Computed values

crystal; case; theory; remark; change in slab spin moment due to the molecular overlayer (ferromagnetic state) [μB per molecule]
clean Co(0001); ordered monolayer of the sulfonic acid C12H26O3S (R-SO3H → RSO3* + ½ H2, R = dodecyl), 3.81 molecules per nm², 1 per cell; BEEF-vdW on rev-vdW-DF2 geometries; "not checked against measurements; uncertain by about 0.2 μB"; 0.1